[r²SCAN] CuAl (C2/m), tungsten at the copper position, Cu(4i) site with dNN = 2.38 Å (to Al), cell angle β = 125°: relaxation volume in a 240-site supercell = 11.0 Å^3, nearest defect atom–Al distance = 2.48 angstrom, displacement of the W defect atom from its site center = 0.22 angstrom, QTAIM charge of the W defect atom = -3.57 e
[r²SCAN-D4//ωB97X-D3(BJ)] gaseous WCl(NH2), name: amidochlorotungsten (remark: a ground state's spin is unsure): ΔE(quintet → triplet) excluding zero-point energy = 0.61 eV
[DD-PBE0 on HSE06 geometries] cassiterite (SnO₂), nitrogen at the oxygen position, charge +1, spin 1, about Cs symmetry, nucleus: Sn with 6 O at 2.05 to 2.10 Å, 4.83 Å from the atom with the most spin (remark: this charge is never the stable one): net unpaired spin inside the atomic Voronoi polyhedron = 0.000 electrons
[DD-PBE0 on r²SCAN geometries] interstitial Mg atom in densified a-SiO₂, Fermi level at the middle of the band gap (remark: not checked against measurements; the glass is a bond-switching model): ground-state charge state = 2 e
[RPBE//r²SCAN+rVV10] fluorine-passivated α-Al₂O₃(0001) with 15.3 fluorine atoms per nm², ligand transfer F* + Zn(CH3)2 → CH3* + ZnF(CH3), which hands CH3 to a top Al atom (originally bonded to 3 O and 3 F), 1.37 nm² slab cell (remark: not checked against measurements; a surface atom is also pulled from its site): energy of reaction from the isolated reactants to the adsorbed products, without desorption = 1.53 eV
[rev-vdW-DF2] an adlayer of N(CH3)2 on Ni/Si-terminated NiSi(111), 1.16 nm² cell (remark: the surface itself rearranges; a forced packing, past saturation): work function Φ at 6.0 nm⁻² = 3.18 eV, mean Bader partial charge summed over each adsorbate, at 6.0 adsorbates per square nanometer = -0.74 e, work function Φ at 6.9 nm⁻² = 2.90 eV, mean Bader partial charge summed over each adsorbate, at 6.9 adsorbates per square nanometer = -0.77 e
[HSE06 ΔSCF on r²SCAN+rVV10 geometries] bare anatase TiO2(101), F atom (in F5Mo; bonded to Mo; F-Mo 1.85 Å) of reacted MoF6 (split into F5Mo (on O and Ti) and F (on Ti)), coverage 0.86 per nm² (remark: its lab check passed, but had no case like this; other products may be lower): EB(F 1s) (adsorbate-free surface E_vac = 0, calibrated to one experimental line) = 690.44 eV
[LAK on r²SCAN geometries] InGaZnO₄ (amorphous, low density, 5.53 g/cm³), O atom (bonded to 2 In, 1 Ga and 1 Zn; 3.87 Å from the defect) at interstitial H (charge -1; as H on metal; nearest metals In at 1.9 Å, In at 2.0 Å, In at 3.6 Å, In at 3.7 Å and In at 3.7 Å) (remark: such values missed their lab check; a learned potential made the glass; usually not the lowest form at this charge): oxygen-17 quadrupolar coupling C_Q = -2.30 MHz
[DFT-LDA] Hf₀.₅Zr₀.₅O₂ with molybdenum on 12.5% of its cation sites and charge-compensating vacancies on 6.25% of its cation sites, in the polar orthorhombic Pca2_1 phase, mechanically free, single Zr₁₄Hf₁₂Mo₄O₆₄ SQS, monodomain, long axis as 1, polarization as 3, sign of P taken from the fluorite reference (remark: not checked against measurements; functionals disagree widely): e33 piezoelectric coefficient = -2.48 C/m2
[PBE0-D3(BJ)/SMD//B3LYP-D4 with 12 explicit outer waters] reaction of [MoO₃(C₂H₄NO₂)(H₂O)]⁻ with C₂H₅NO₂ in water to give [MoO₃(C₂H₄NO₂)(C₂H₅NO₂)]⁻ and H₂O, ligand, in any protonation state: glycinate (remark: not checked against measurements, and ωB97M-V/SMD's mean absolute error on binding constants is 1.8 log units): decadic logarithm of Keq at 25 °C = -0.3
[GGA-PBEsol] cation-deficient wurtzite Al₀.₇₅Sc₀.₂₅N with 2.08% of cation sites vacant to compensate Si on 6.25% of cation sites, (0001) epitaxial film, +2% biaxial strain, alloy modeled by one Al₃₂Sc₁₂Si₃N₄₈ SQS (remark: not checked against measurements): ε⊥(0) relative to c at fixed strain = 10.13, static k value along c at fixed strain = 14.78
[RPBE//rev-vdW-DF2] CH₂C(C)O(ads) → CH₂CO(ads) + C(ads) on Pt(111) (remark: not checked against measurements): ΔE_rxn (species adsorbed separately) = -0.22 eV